Task: estimate the optB88-vdW//rev-vdW-DF2 result for the reaction CHCOH* → CHCO* + H* on Al/Ru-terminated RuAl(110) (remark: not checked against measurements).
Answer: reaction energy (each species adsorbed separately) -0.39 eV